Computed values

Ga$_2$AlBN$_4$ [P$\bar{6}$m2, No. 187]
functional: rev-vdW-DF2
hole mass (harmonic mean over directions): 0.507 m_e

ReMo2ZrS8 [P3m1], biaxially strained by +1.2% in the (0001) plane
functional: optB88-vdW
remark: doubtful
density of states within about 0.4 eV of the Fermi level: 0.279 states/eV per atom

PtVSi [F-43m]
functional: PBEsol
density of states within about 0.2 eV of the Fermi level: 0.850 states/eV per atom
mean Fermi velocity: 3.533 10⁵ m/s
spin polarisation near the Fermi level: 58.68 %
shear modulus (Hill average): 45.09 GPa
Young's modulus (Hill average): 124.9 GPa
elastic constant C11: 265.7 GPa

titanium(IV) oxide (TiO$_2$) [Pnma, No. 62]
functional: B3LYP
theoretical smallest direct gap: 5.150 eV
observed: TiO2 (anatase, I41/amd): smallest direct gap = 3.5 eV

CdZn$_2$S$_3$ [P3m1, No. 156], +1.2% biaxial strain in the (0001) plane
functional: PBE
energy relative to the unstrained cell: 2.013 meV/atom
mean in-plane stress, positive in tension: 1.359 GPa

Ag$_2$VNbO$_6$ [R3, No. 146], on the lattice of Ag2TaNbO6
functional: PBE
remark: doubtful
mean electron effective mass: 1.78 m_e

Mo$_2$ZrN$_3$ [P$\bar{6}$m2, No. 187]
functional: r2SCAN
remark: doubtful: it includes the strain energy of another functional's geometry
energy relative to the P-3m1 order: -10.32 meV/atom

CsCl-type LaZn [Pm$\bar{3}$m, No. 221]
functional: LDA
remark: without LO-TO splitting
highest zone-center phonon frequency: 119 cm-1

Ag$_2$NiSn [F$\bar{4}$3m, No. 216], -0.5% uniaxial strain along [001]
functional: PBE
density of states within about 0.2 eV of the Fermi level: 0.456 states/eV per atom
mean Fermi velocity: 7.381 10⁵ m/s
energy relative to the unstrained cell: 0.052 meV/atom
uniaxial stress, positive in tension: -0.107 GPa

TiNbN$_2$ [P$\bar{6}$m2, No. 187]
functional: PET-OMAD-S (machine-learned potential)
lowest optical phonon at the zone centre (negative if imaginary): 209.4 cm⁻¹

KScO$_2$ [R$\bar{3}$m, No. 166], +3% uniaxial strain along [1-100], other dimensions held
functional: PBEsol
remark: without LO-TO splitting
highest zone-center phonon frequency: 505 cm-1

potassium nickel phosphate (KNiPO$_4$) [Pna2$_1$, No. 33]
functional: r2SCAN
net magnetic moment: 0.00 μB/atom

PdNiGe$_2$ [Pmc2$_1$, No. 26], -4.5% biaxial strain in the (001) plane, other dimensions held
functional: r2SCAN
theoretical band gap: 0.00 eV

TiMoN2 [P-6m2]
functional: PBE
remark: without LO-TO splitting
highest zone-center phonon frequency: 579 cm-1

tetragonal hafnium(IV) oxide, +2% biaxial strain in the (001) plane
functional: PBE
strain normal to the (001) plane: -0.699 %

lanthanum digermanide (LaGe$_2$) [I4/mmm, No. 139]
functional: PET-OMat-S (machine-learned potential)
formation energy: -0.47 eV/atom